r2SCAN on r2SCAN+rVV10 geometries gives one triplet O2 molecule in amorphous TiSi2O6 (at one cell's bottleneck, in a ring of 3 Ti, 4 Si and 7 O atoms, centred 2.33 Å from the nearest atom of the undisturbed glass, closest contact O to O 2.46 Å) (remark: not checked against measurements; a learned potential made the glass; the search can miss sites where the gas takes an electron or reacts) a bottleneck energy of the easiest permeation path through the glass, relative to the permeant in vacuum of 1.02 eV and an E$_{TS}$ − E$_{min}$ for diffusion (TS: highest point of the easiest path through the glass, min: lowest-energy site) of 1.01 eV.
r2SCAN on r2SCAN+rVV10 geometries predicts that one Ar atom in amorphous La2Si2O7 (at one cell's bottleneck, in a ring of 2 La, 2 Si and 4 O atoms, centred 1.89 Å from the nearest atom of the undisturbed glass, closest contact Ar to O 2.49 Å) (remark: not checked against measurements; a learned potential made the glass; bonds of the glass change) has a bottleneck energy of the easiest permeation path through the glass, relative to the permeant in vacuum of 3.12 eV and an E$_{TS}$ − E$_{min}$ for diffusion (TS: highest point of the easiest path through the glass, min: lowest-energy site) of 2.42 eV.
r2SCAN+rVV10 gives one H2 molecule in amorphous MgAl2O4 (at one cell's bottleneck, in a ring of 4 Al and 4 O atoms, centred 1.66 Å from the nearest atom of the undisturbed glass, closest contact H to O 1.93 Å) (remark: not checked against measurements; a learned potential made the glass; bonds of the glass change; a lower path may be missing) a bottleneck energy of the easiest permeation path through the glass, relative to the permeant in vacuum of 2.17 eV, an E$_{TS}$ − E$_{min}$ for diffusion (TS: highest point of the easiest path through the glass, min: lowest-energy site) of 1.98 eV and a ZPE correction to the permeation barrier of 0.24 eV.
r2SCAN on r2SCAN+rVV10 geometries gives one Cl2 molecule in a-SiO$_{2}$ (normal density, bond-switching model) (at one cell's bottleneck, in a ring of 7 Si and 7 O atoms, centred 2.54 Å from the nearest atom of the undisturbed glass, closest contact Cl to O 2.61 Å) (remark: not checked against measurements; the glass is a bond-switching model) a bottleneck energy of the easiest permeation path through the glass, relative to the permeant in vacuum of 1.73 eV and an E$_{TS}$ − E$_{min}$ for diffusion (TS: highest point of the easiest path through the glass, min: lowest-energy site) of 1.97 eV.
rev-vdW-DF2 on r2SCAN+rVV10 geometries predicts that one HF molecule in Si$_{30}$B$_{8}$O$_{72}$ model of borosilicate glass with four B for every 15 Si (at one cell's bottleneck, in a ring of 6 Si, 1 B and 7 O atoms, centred 2.13 Å from the nearest atom of the undisturbed glass, closest contact H to O 1.59 Å) (remark: not checked against measurements; the glass is a bond-switching model; one of the path's saddles is unconfirmed, so the barrier may be too low) has a bottleneck energy of the easiest permeation path through the glass, relative to the permeant in vacuum of 0.11 eV and an E$_{TS}$ − E$_{min}$ for diffusion (TS: highest point of the easiest path through the glass, min: lowest-energy site) of 0.59 eV.
rev-vdW-DF2 on r2SCAN+rVV10 geometries predicts that one Ne atom in a-GeSe$_{2}$ (remark: not checked against measurements; a learned potential made the glass; in some cells the top is approximate, as no saddle converged) has a 5-cell median of the bottleneck energy on the easiest permeation path through the glass, relative to the permeant in vacuum of 0.41 eV and a median of E$_{TS}$ − E$_{min}$ for diffusion over 5 cells (TS: highest point of the easiest path through the glass, min: lowest-energy site) of 0.49 eV.
PBE0-D3(BJ) on r2SCAN+rVV10 geometries predicts that one Ne atom in a-Zr$_{2}$Al$_{2}$O$_{7}$ (at one cell's bottleneck, in a ring of 2 Al, 3 Zr and 5 O atoms, centred 1.5 Å from the nearest atom of the undisturbed glass, closest contact Ne to O 2.22 Å) (remark: not checked against measurements; a learned potential made the glass; bonds of the glass change) has a bottleneck energy of the easiest permeation path through the glass, relative to the permeant in vacuum of 3.34 eV and an E$_{TS}$ − E$_{min}$ for diffusion (TS: highest point of the easiest path through the glass, min: lowest-energy site) of 2.29 eV.
r2SCAN on r2SCAN+rVV10 geometries gives one He atom in a-SnO$_{2}$ (at one cell's bottleneck, in a ring of 4 Sn and 4 O atoms, centred 1.56 Å from the nearest atom of the undisturbed glass, closest contacts He to O 1.96 Å and He to O 1.98 Å) (remark: not checked against measurements; a learned potential made the glass) a bottleneck energy of the easiest permeation path through the glass, relative to the permeant in vacuum of 1.87 eV and an E$_{TS}$ − E$_{min}$ for diffusion (TS: highest point of the easiest path through the glass, min: lowest-energy site) of 1.37 eV.
r2SCAN+rVV10 predicts that one Ne atom in a-GeS$_{2}$ (at one cell's bottleneck, in a ring of 9 Ge and 9 S atoms, centred 2.63 Å from the nearest atom of the undisturbed glass, closest contact Ne to S 2.94 Å) (remark: not checked against measurements; a learned potential made the glass) has a bottleneck energy of the easiest permeation path through the glass, relative to the permeant in vacuum of 0.08 eV, an E$_{TS}$ − E$_{min}$ for diffusion (TS: highest point of the easiest path through the glass, min: lowest-energy site) of 0.21 eV and a ZPE correction to the permeation barrier of 0.02 eV.
r2SCAN+rVV10 predicts that one NH3 molecule in amorphous GeO2 (at one cell's bottleneck, in a ring of 11 Ge and 11 O atoms, centred 2.21 Å from the nearest atom of the undisturbed glass, closest contact H to O 1.84 Å) (remark: not checked against measurements; a learned potential made the glass; a lower path may be missing) has a bottleneck energy of the easiest permeation path through the glass, relative to the permeant in vacuum of 0.16 eV, an E$_{TS}$ − E$_{min}$ for diffusion (TS: highest point of the easiest path through the glass, min: lowest-energy site) of 1.39 eV and a ZPE correction to the permeation barrier of 0.12 eV.
r2SCAN on r2SCAN+rVV10 geometries predicts that one N2 molecule in a-SiO_x with x = 1.5 (simulation cell: Si$_{44}$O$_{66}$) (at one cell's bottleneck, in a ring of 7 Si and 7 O atoms, centred 2.27 Å from the nearest atom of the undisturbed glass, closest contact N to O 2.54 Å) (remark: not checked against measurements; the glass is a bond-switching model; the top is approximate, as no saddle converged) has a bottleneck energy of the easiest permeation path through the glass, relative to the permeant in vacuum of 1.20 eV.
PBE0-D3(BJ) on r2SCAN+rVV10 geometries predicts that one Ar atom in silicon-rich hydrogenated amorphous silicon nitride (SiN:H) with 13% H (modelled as Si52N56H16) (at one cell's bottleneck, in a ring of 6 Si and 4 N atoms, centred 1.04 Å from the nearest atom of the undisturbed glass, closest contact Ar to Si 2.35 Å) (remark: not checked against measurements; the glass is a bond-switching model; bonds of the glass change) has a bottleneck energy of the easiest permeation path through the glass, relative to the permeant in vacuum of 7.24 eV and an E$_{TS}$ − E$_{min}$ for diffusion (TS: highest point of the easiest path through the glass, min: lowest-energy site) of 7.43 eV.
PBE0-D3(BJ) on r2SCAN+rVV10 geometries predicts that one CO molecule in a-As$_{2}$Se$_{3}$ (remark: not checked against measurements; a learned potential made the glass; in some cells a lower path may be missing, or one of the path's saddles is unconfirmed, so the barrier may be too low) has a 5-cell median of the bottleneck energy on the easiest permeation path through the glass, relative to the permeant in vacuum of 0.73 eV and a median of E$_{TS}$ − E$_{min}$ for diffusion over 5 cells (TS: highest point of the easiest path through the glass, min: lowest-energy site) of 0.91 eV.
r2SCAN+rVV10 predicts that one Ar atom in amorphous GeSe (at one cell's bottleneck, in a ring of 7 Ge and 6 Se atoms, centred 2.15 Å from the nearest atom of the undisturbed glass, closest contact Ar to Ge 2.80 Å) (remark: not checked against measurements; a learned potential made the glass; bonds of the glass change) has a bottleneck energy of the easiest permeation path through the glass, relative to the permeant in vacuum of 2.48 eV, an E$_{TS}$ − E$_{min}$ for diffusion (TS: highest point of the easiest path through the glass, min: lowest-energy site) of 2.05 eV and a ZPE correction to the permeation barrier of 0.02 eV.
PBE0-D3(BJ) on r2SCAN+rVV10 geometries gives one Ar atom in a-InGaZnO$_{4}$ (at one cell's bottleneck, in a ring of 3 Ga, 1 In, 1 Zn and 5 O atoms, centred 1.09 Å from the nearest atom of the undisturbed glass, closest contact Ar to O 2.53 Å) (remark: not checked against measurements; a learned potential made the glass; bonds of the glass change; a lower path may be missing; the top is approximate, as no saddle converged) a bottleneck energy of the easiest permeation path through the glass, relative to the permeant in vacuum of 4.22 eV and an E$_{TS}$ − E$_{min}$ for diffusion (TS: highest point of the easiest path through the glass, min: lowest-energy site) of 2.79 eV.
r2SCAN on r2SCAN+rVV10 geometries gives one N2 molecule in a-Sc$_{2}$O$_{3}$ (at one cell's bottleneck, in a ring of 5 Sc and 5 O atoms, centred 1.62 Å from the nearest atom of the undisturbed glass, closest contact N to O 2.15 Å) (remark: not checked against measurements; a learned potential made the glass; bonds of the glass change; for the intact gas, which may also react with the glass; the gas is partly an ion, which semilocal DFT favours; a lower path may be missing) a bottleneck energy of the easiest permeation path through the glass, relative to the permeant in vacuum of 4.45 eV and an E$_{TS}$ − E$_{min}$ for diffusion (TS: highest point of the easiest path through the glass, min: lowest-energy site) of 3.02 eV.